Calculated properties

- CsYHgSe3 [No. 63], (001) biaxial strain, ε = +2%: LDA reciprocal of the direction-averaged inverse hole effective mass 0.374 m₀, E(ε) − E(0) 4.759 meV per atom, average in-plane stress (σxx + σyy)/2 (tensile > 0) 1.248 GPa
- W2Mo2Se7Te [Pm]: GFN1-xTB (tight binding) (remark: doubtful: it relaxed to a cell whose proportions differ from the given one's by over 8%) reciprocal of the direction-averaged inverse hole effective mass 0.606 m₀
- ScBN2 [No. 59], cell parameters taken from AlBN2: rev-vdW-DF2 reciprocal of the direction-averaged inverse hole effective mass 0.740 m₀
- α-cesium fluorosulfite [No. 62], (001)-plane biaxial strain: -3%, cell clamped out of plane: WC reciprocal of the direction-averaged inverse hole effective mass 7.001 m₀